Task: estimate the HSE06 hybrid DFT result for KAlTe$_2$ (C2/c).
Answer: calculated minimum vertical gap between the valence and conduction bands 2.84 eV

Task: estimate the HSE06 hybrid DFT result for ZnWN2 (P63/mmc).
Answer: calculated minimum vertical gap between the valence and conduction bands 2.39 eV

Q: What does HSE06 hybrid DFT give for honeycomb layered Na$_3$Co$_2$SbO$_6$?
A: The calculated minimum vertical gap between the valence and conduction bands is 3.09 eV.

Task: estimate the HSE06 hybrid DFT result for BaYCuTe$_3$ (Cmcm).
Answer: calculated minimum vertical gap between the valence and conduction bands 1.50 eV